Computed values

Calculations on P substituting for Se in Cu2CdSnS2Se2 (Fmm2) (1 in 8) with PBEsol+D3(BJ) (remark: doubtful: it includes the strain energy of another functional's geometry) yield a substitutional energy of 0.94 eV.
Calculations on Ti substituting for Cr in AlRuCrHf (#216) (on 1 of 8 sublattice sites) with DFT-PBEsol yield a substitutional energy of 0.17 eV.
Calculations on Tl substituting for Al (next to 5 Al) in Al6RhBa (#123) (on 1 of 24 sublattice sites) with DFT-PBEsol yield a substitutional energy of 0.13 eV.
Calculations on Ga substituting for Mg in MgHg2Te3 (Imm2) (1 in 5) with DFT (r2SCAN) (remark: doubtful) yield a substitutional energy of 1.73 eV.
With r²SCAN+D3(BJ), we obtain for C substituting for Ge (6-fold site) in titanite-type CaGe2O5 (#15) (on 1 of 8 sublattice sites) a substitutional energy of 4.98 eV.
With HSE06+D3(BJ), we obtain for Br substituting for Te (site 3 of 3) in Mo4S2Se3Te3 (P1) (1 in 6) (remark: doubtful: a missing or small moment may come from starting with too little spin, or none) a substitutional energy of 0.66 eV.
Calculations on N substituting for C in WC-type MoC (on 1 of 18 sublattice sites) with DFT (r2SCAN) yield a substitutional energy of -1.33 eV.
With MS1, we obtain for Pd substituting for Cu in SnCuAg2 (#123) (on 1 of 8 sublattice sites) (remark: doubtful: it includes the strain energy of another functional's geometry) a substitutional energy of -0.94 eV.
With DFT (r2SCAN), we obtain for Mn substituting for Y in fergusonite NbYO4 (on 1 of 4 sublattice sites) a substitutional energy of 6.82 eV.
With rev-vdW-DF2, we obtain for W substituting for Zr in ZrCo2Si2 (#139) (on 1 of 5 sublattice sites) a substitutional energy of 3.35 eV.
Calculations on K substituting for Ba in CuBa2N2 (#139) (on 1 of 10 sublattice sites) with MACE-MPA-0 (machine-learned potential) yield a substitutional energy of 2.21 eV.
With DFT-PBEsol, we obtain for Ge substituting for Ga in GaCuPd2Sc4 (#166) (on 1 of 4 sublattice sites) a substitutional energy of -0.30 eV.
With DFT-PBEsol, we obtain for Cs substituting for Rb in perovskite URbO3 (on 1 of 8 sublattice sites) a substitutional energy of 0.27 eV.
With hybrid DFT (HSE06), we obtain for Nb substituting for Ti in NiAs-type TiSe (#194) (on 1 of 18 sublattice sites) a substitutional energy of 0.89 eV.
Calculations on As substituting for Al in AlCo2Si2 (#164) (on 1 of 6 sublattice sites) with r²SCAN+SOC yield a substitutional energy of 1.45 eV.
Calculations on Ta substituting for Hf (site 1 of 3) in SnHf3O8 (#3) (on 1 of 6 sublattice sites) with AM05 (remark: doubtful: it includes the strain energy of another functional's geometry) yield a substitutional energy of 2.57 eV.
Calculations on Lu substituting for Ba (6-fold site) in palmierite-type Nb2Ba3O8 (on 1 of 12 sublattice sites) with hybrid DFT (HSE06) (remark: doubtful: it includes the strain energy of another functional's geometry) yield a substitutional energy of 2.19 eV.
With DFT (r2SCAN), we obtain for Ni substituting for Pd (site 1 of 3) in Pd3CuSe6 (R3) (1 in 12) a substitutional energy of 0.07 eV.
With hybrid DFT (HSE06), we obtain for Ga substituting for Si in FeRuY2Si2 (#115) (on 1 of 8 sublattice sites) a substitutional energy of 0.96 eV.
With BEEF-vdW, we obtain for Fe substituting for Mg in LiNbO3-type TiMgO3 (on 1 of 8 sublattice sites) a substitutional energy of 3.97 eV.
With DFT-PBEsol, we obtain for Mn substituting for Ni in Mg2Sc3Ni3 (P63/mcm) (1 in 12) a substitutional energy of 1.66 eV.
Calculations on Ga substituting for Si (site 2 of 2) in ZrHf2Co6Si6 (#69) (on 1 of 18 sublattice sites) with r²SCAN+rVV10 yield a substitutional energy of 1.18 eV.
Calculations on As substituting for Si in Al3FeLa3Si2 (#157) (on 1 of 6 sublattice sites) with r²SCAN-L (remark: doubtful: it includes the strain energy of another functional's geometry) yield a substitutional energy of -1.35 eV.
Calculations on Al substituting for Ga in Ga4Pt4Ca3 (#121) (on 1 of 12 sublattice sites) with DFT (r2SCAN) yield a substitutional energy of -0.30 eV.
With hybrid DFT (HSE06), we obtain for Fe substituting for Mn in Mn2K2RbF7 (#139) (on 1 of 4 sublattice sites) (remark: not the ground state) a substitutional energy of 0.92 eV.
Calculations on Pb substituting for Sn in Ti2SnN (P63/mmc) (1 in 8) with OFR2 (remark: doubtful: it includes the strain energy of another functional's geometry) yield a substitutional energy of 0.58 eV.
With vdW-DF-cx, we obtain for Sr substituting for Ca in Al4MgCa (#216) (on 1 of 8 sublattice sites) (remark: doubtful: it includes the strain energy of another functional's geometry) a substitutional energy of 0.21 eV.
With r²SCAN+D3(BJ)-ATM, we obtain for N substituting for O (site 3 of 4) in Ti6O7 (#12) (on 1 of 14 sublattice sites) a substitutional energy of 2.80 eV.
Calculations on In substituting for Ge (site 1 of 2) in Pd2Ge (#157) (on 1 of 9 sublattice sites) with DFT-PBEsol yield a substitutional energy of 1.00 eV.
Calculations on C substituting for As (next to 2 Al and 2 Ga) in Al3Ga5As2Sb6 (#6) (on 1 of 4 sublattice sites) with MACE-MPA-0 (machine-learned potential) yield a substitutional energy of 2.55 eV.
Calculations on Al substituting for Hg in cinnabar-type HgTe (on 1 of 12 sublattice sites) with MACE-MPA-0 (machine-learned potential) yield a substitutional energy of -0.62 eV.
With DFT-PBEsol, we obtain for Li substituting for Co in hcp Co (P63/mmc) (1 in 36) a substitutional energy of 0.79 eV.